Calculated properties

Q: What does r²SCAN give for TaWAl2 (space group Pm)?
A: The stiffness matrix element C46 is -32.0 GPa.

Task: estimate the r²SCAN result for YNi2Sn2 (space group C2/m).
Answer: stiffness matrix element C46 2.7 GPa

Q: What does r²SCAN give for Pt₅Mg₃ (space group Cmmm)?
A: The stiffness matrix element C44 is 111 GPa, the stiffness matrix element C55 is 86.4 GPa and the stiffness matrix element C66 is 105 GPa.

Task: estimate the r²SCAN result for Li₂RuO₃ (lithium ruthenate) (space group C2/m).
Answer: stiffness matrix element C11 254 GPa, stiffness matrix element C12 72.1 GPa, stiffness matrix element C13 65.3 GPa, stiffness matrix element C22 332 GPa, stiffness matrix element C23 54.6 GPa and stiffness matrix element C33 227 GPa